atomic O adsorbed on bare rutile TiO2(110), coverage 0.87 per nm² by RPBE-D3//r2SCAN+rVV10 (remark: not checked against measurements; depends on the slab's thickness) => energy of adsorption, negative when adsorption is favorable -1.74 eV, adsorption energy with respect to 1/2 O2(g) 1.16 eV
isolated system of one neutral scandium atom and one neutral hafnium atom, lowest electronic state found, relative to the separated-atom limit by scalar-relativistic CCSD(T) (remark: not checked against measurements; lacks spin-orbit coupling, which matters here) => pair interaction energy at an interatomic distance of 1.1 Å 87.53 eV, pair interaction energy at an interatomic distance of 1.2 Å 56.85 eV, pair interaction energy at an interatomic distance of 1.3 Å 36.90 eV, pair interaction energy at an interatomic distance of 1.4 Å 23.72 eV, pair interaction energy at an interatomic distance of 1.5 Å 14.91 eV, pair interaction energy at an interatomic distance of 1.6 Å 9.078 eV
H-passivated Si(001)-(2×1), neutral Ge atom on Si's site, surface supercell of 2.36 nm² by HSE06-D3(BJ)//r2SCAN+rVV10 (remark: r2SCAN+rVV10 missed its lab check) => ΔE_seg (L9 → L6), <0 favourable 0.00 eV
Al3Y [P63/mmc, #194], missing Y atom (VY) by RPBE + transition-state theory with r2SCAN vibrations (remark: the same calculation in r2SCAN missed its lab check on diffusion in compounds; a lower path may exist; an unusually large prefactor, for which the harmonic approximation is untested) => log10 of the defect diffusion coefficient along the c axis in cm²/s at 300 °C -27.1
an O vacancy with added N near the interface of amorphous Al2O3 on bixbyite In2O3(001), 0.1 Å into the amorphous Al2O3 from interface 1 by DFT-r2SCAN (remark: one site in one model; a nearby site is lower; a lower state of another sort isn't counted; a lower structure may be missing; not checked against measurements) => nitrogen binding energy referenced to the isolated atom in the n-type limit (Fermi energy at the CBM of bixbyite In2O3, positive if favorable) 3.87 eV
Mo(110) with adsorbed AlH3 by RPBE//rev-vdW-DF2 (remark: the same calculation in rev-vdW-DF2 missed its lab check; some starts fell apart, so it may be short-lived) => Ead (negative = bound) -2.72 eV, ΔE_form with Al(s) and H2(g) as reference states -1.42 eV
gaseous B(PH3)⁻, triplet, anion of: (phosphine)boron by PBE0-D3(BJ)//ωB97X-D3(BJ) (remark: the singlet is spin-contaminated, so the true gap is probably about twice this) => ΔE(triplet → singlet) excluding zero-point energy 0.20 eV
gaseous HfH4, name: hafnium tetrahydride by ωB97X-D3(BJ) => ZPVE 0.619 eV, lowest normal-mode frequency (harmonic) 558 1/cm, highest vibrational frequency in the harmonic approximation 1803 1/cm
amorphous Al2O3 with 7.2 OH/nm², reaction O-[C4H12NSi]* + MoO2Br2 → O-MoOBr2(O[C4H12NSi])* at a full inhibitor layer of bis(dimethylamino)dimethylsilane (bound by SiMe2(NMe2)2 + H* → SiC4H12N* + C2H7N; 1.8 per nm²), less one molecule per cell,, supercell area of 1.11 nm² by r2SCAN+rVV10 (remark: an unconfirmed saddle; one patch of a glass that a learned potential made; other bonds change too; the slab has a lower form) => transition-state Si-O distance of the reacting pairs, shorter of the two 1.79 angstrom, larger reactive Si-O separation at the transition state 1.94 angstrom, reacting Mo···O separation at the transition state 2.00 angstrom
bare (001) surface of C54-TiSi2, surface Ti atom (bonded to 7 Si, and to O of the adsorbate; 0.1 Å above the adsorbate-free surface's top heavy atom) beside intact adsorbed AlMe2(OiPr), adsorption density 0.64 nm⁻² by r2SCAN+rVV10 (remark: the thin slab distorts; the surface is metastable, as it has a lower form; a bond of the surface opens) => minimum Ti–Si bond length 2.53 angstrom, maximum Ti–Si bond length 2.84 angstrom, distance from surface Ti to the bonded O atom of the adsorbate 2.08 angstrom
Zr-substituted perovskite CaTiO3 (3 Zr on Ti sites per 8 formula units), P1, one SQS, σij = 0, pseudocubic frame with a ≤ b ≤ c by DFT (LDA) (remark: the same calculation in PBEsol on the r2SCAN+rVV10 structure missed its lab check) => aa component of the electronic dielectric tensor 5.48, b-axis optical permittivity 5.52, high-frequency dielectric constant along c 5.49
isolated system of one neutral lithium atom and one neutral ruthenium atom, lowest-energy state found, μ > 0 for Ru(δ+) polarity by scalar-relativistic r2SCAN => μ at 0.1 Å separation 0.91 D, μ at 0.125 Å separation 0.93 D, μ at 0.15 Å separation 0.93 D, μ at 0.2 Å separation 0.95 D, μ at 0.25 Å separation 1.04 D, μ at 0.3 Å separation 1.16 D
intergranular diffusion of S along the Σ5 (210)[001] symmetrical tilt boundary in fcc Ag by DFT-PBEsol (remark: the same calculation in r2SCAN missed its lab check) => migration energy of the S interstitial or interstitialcy along [1-20] 0.44 eV
NdScO3 in the hexagonal 4H structure, at zero stress by DFT (LDA) (remark: not checked against measurements; the 4H hexagonal cell's phonons weren't tested) => energy relative to perovskite 662.7 meV per formula unit
Ru-site Al at a CsCl-type RuAl asymmetrical GB (Σ75, (3 -4 0)/(2 -11 10), 52.2°), most stable configuration found, antisite areal density 5.99 nm⁻² by LAK + Landauer transport (remark: the same calculation in r2SCAN missed its lab check on pure metals' clean boundaries; a lower structure may exist; may depend on the cell's size) => RA product 2.80 fΩ m², R̄ (incident from (3 -4 0) grain) 79.1 %, R̄ (incident from (2 -11 10) grain) 79.2 %, area-normalized Landauer conductance 0.2826 ×10¹⁵ S/m²
W(110) with adsorbed BH2N(CH3)2 by rev-vdW-DF2 (remark: this method missed its lab check on binding energies) => harmonic-oscillator adsorption free energy at 10 Pa, 200 °C -1.38 eV, harmonic-oscillator adsorption free energy at 10 Pa, 300 °C -1.10 eV, harmonic-oscillator adsorption free energy at 10 Pa, 400 °C -0.81 eV
free-standing HfO2 slab (parent phase: polar orthorhombic Pca21, orientation: (001), cation layers: 2), 26 Å² surface cell, each face with 2 O replaced at 2 F per O, polar along [001], faces identified by polarization as cut by LDA on r2SCAN+rVV10 geometries (remark: not checked against measurements; the film left that phase as it relaxed, and what it became depends on the search) => surface excess energy per unit area, averaged over the top and bottom surfaces and referenced to the crystal and free HF and H2O at 0 K -1.516 J/m^2, E_form referenced to monoclinic P21/c bulk and free molecular HF and H2O at 0 K -1190.9 meV per cation, ΔE_vac (P+ surface minus P− surface) 0.00 eV
layer of adsorbed C2H4 on the Si-terminated IrSi(011) slab (axes labelled so that b < a < c), A = 1.57 nm² by optB88-vdW//rev-vdW-DF2 (remark: not checked against measurements; lies above a mixture of thinner and denser layers in rev-vdW-DF2) => average adsorption energy per adsorbate at a coverage of 1.9 nm⁻² (negative if bound) -1.13 eV, average adsorption energy per adsorbate at a coverage of 2.5 nm⁻² (negative if bound) -1.16 eV, average adsorption energy per adsorbate at a coverage of 3.8 nm⁻² (negative if bound) -1.15 eV
pristine Ru(0001), reaction HfCp(OMe)3 → C8H13HfO3* + H* (by C-H scission; HfCp(OMe)3 = (cyclopentadienyl)trimethoxohafnium) at a full inhibitor layer of (dimethylamino)trimethylsilane (bound by SiMe3(NMe2) → SiC5H14N* + ½ H2; 1.9 per nm²), less one molecule per cell,, A = 1.57 nm², P = 10 Pa by transition-state theory on rev-vdW-DF2//r2SCAN+rVV10 (remark: not checked against measurements; an unconfirmed saddle; assumes that the H is carried off; with estimated vibrations) => log10 of the site-normalised net rate (s⁻¹) at 150 °C, parallel reactions not considered 4.1, log10 of the site-normalised net rate (s⁻¹) at 250 °C, parallel reactions not considered 4.1, log10 of the site-normalised net rate (s⁻¹) at 350 °C, parallel reactions not considered 4.1
gaseous TeHF, name: fluorohydridotellurium by ωB97M-V//ωB97X-D3(BJ) => energy of the relaxed cation relative to the cation at the neutral geometry -0.06 eV, E(anion, optimized) − E(anion, neutral geometry) -0.63 eV
dimer-reconstructed Si(100)-(2×1) surface with each dimer atom capped by one Cl, etch step (*Ge)SiCl3 + Cl(g) → *Ge• + SiCl4(g) (Cl• breaking the last Si-Ge back bond, from the Si side; once the site has reacted with 2 Cl2; Ge in place of three of the site's Si neighbours), cell area 1.18 nm² by r2SCAN+rVV10 (remark: includes the strain of a crowded layer; without the halogen atom's spin-orbit coupling) => ΔZPE of the transition state relative to the separated reactants 0.00 eV, change in zero-point energy on adsorption, before reaction 0.01 eV
formation of NbCl4 and HCl from NbCl5 and a free H atom via gas-phase abstraction by PBE0-D3(BJ)//ωB97X-D3(BJ) (remark: the same calculation in ωB97M-V missed its lab check on transition metals' reaction enthalpies) => ΔrH(298 K) -141.6 kJ/mol
bixbyite diindium trioxide, substitutional Bi impurity at the In site (BiIn), charge state 0, at the In site coordinated by 6 O at 2.13–2.23 Å by DFT-r2SCAN => Bader charge of one In atom 5.1 Å from the defect center 1.93 e
P substituting for Co at the Σ11 (113)[1-10] symmetric tilt grain boundary in fluorite CoSi2, one solute atom per 0.94 nm² by RPBE (remark: not checked against measurements; the fracture surfaces are metastable) => change in Griffith work of interfacial separation per solute atom (Rice-Wang, negative if embrittling), solute kept at the site where cleavage finds it -0.54 eV